Compound, Space group, System, Functional, Work function [eV]
ZrHg3(110) surface, "Pm-3m, no. 221", terminated by a half-occupied layer of Hg over ZrHg, DFT (r2SCAN), 4.17
half-Heusler ScNiBi(100) surface, "F-43m, no. 216", terminated by a half-occupied layer of Ni over ScBi, DFT (r2SCAN), 3.47
Zr3GaC, Cmcm, "(011) surface, ending in Zr over Zr and Zr", DFT (r2SCAN), 3.57
Li13Sn5(0001) surface, "P-3m1, no. 164", "terminated by Li over Sn, Li and Li", DFT (r2SCAN), 2.60
ScCrC2(0001) surface, "P6_3/mmc, no. 194", terminated by a half-occupied layer of Sc over C, DFT (r2SCAN), 3.37
Heusler Ni2NbGa, Fm-3m, "(100) surface, ending in 2 Ni over NbGa", DFT (r2SCAN), 4.75
HgSn3SbP, P21/m, "(001) surface, ending in Sb over 2 Sn", r²SCAN+rVV10, 4.49
Mn5Sn7, I4mm, "(100) surface, ending in 2 Sn over Mn", DFT (r2SCAN), 4.28
YSi, P21/m, "(0110) surface, ending in Si over Y", DFT (r2SCAN), 3.64
La3Ni3Si7(100) surface, "Amm2, no. 38", terminated by La2NiSi3 over LaNi2Si4, DFT (r2SCAN), 3.31
Cr3B2(100) surface, "P4/mbm, no. 127", terminated by Cr over B, DFT (r2SCAN), 4.22
Bi6MgNb3O18(100) surface, "P1, no. 1", "terminated by O over O, Bi and MgO2", DFT (r2SCAN), 6.25